Computed values

tetragonal cerium nickel germanide CeNi2Ge2 in I4/mmm, no. 139; r²SCAN (remark: doubtful); N(E) within ~0.2 eV of E_F 1.195 states/eV per atom